We ran hybrid DFT (HSE06) on Ni2CuTi (I4/mmm) and found that its calculated band gap is 0.00 eV. We ran MACE-MPA-0 (machine-learned potential) on TaPd2Zn (P4/mmm, #123) and found that its bulk modulus is 165 GPa. When CsLiPtF6 (P312, #149) is calculated with SevenNet-0 (machine-learned potential), the bulk modulus is 25 GPa. We ran hybrid DFT (HSE06) on Na4Zn (I4/mmm) and found that its bulk modulus is 9 GPa. We ran MACE-MPA-0 (machine-learned potential) on ZrWVN2 (Cc, #9) (remark: without LO-TO splitting) and found that its highest Γ-point phonon frequency is 492 1/cm. When Pt4Si3Ge5 (P-43m, #215) is calculated with DFT (r2SCAN), the density of states within about 0.4 eV of the Fermi energy is 0.328 states/eV per atom and the frequency of the highest optical mode at Γ in the computed cell is 309.7 1/cm. When NbWV2Si4 (Pmm2) is calculated with DFT (r2SCAN), the density of states within about 0.2 eV of the Fermi energy is 0.517 states/eV per atom. When BiInS3 (Cmc2_1, #36) is calculated with r²SCAN+D3(BJ), the E_form is -0.64 eV per atom. When HfScAu8Zn2 (P-1, #2) is calculated with HSE12s, the average volume per atom is 17.6 Å3/atom. We ran SevenNet-l3i5+D3(BJ) (machine-learned potential) on KAgTiF6 (P312, #149) and found that its E_form is -2.84 eV per atom. When AcAg2BSe3S (P1) is calculated with SevenNet-0 (machine-learned potential), the Hill-averaged shear modulus G_H is 17.17 GPa, the Young's modulus (Voigt–Reuss–Hill average) is 46.12 GPa, the frequency of the highest optical mode at Γ in the computed cell is 591.0 1/cm, the ΔE_mix vs. I222 AcAg2BS4 and I222 AcAg2BSe4 is 0.816 meV/atom, the Poisson's ratio (Voigt–Reuss–Hill average) is 0.343 and the longitudinal wave velocity of the polycrystalline aggregate is 3.294 km/s. When HfAgNiCu (Pmmm) is calculated with DFT (PBEsol), the average volume per atom is 14.7 Å3/atom.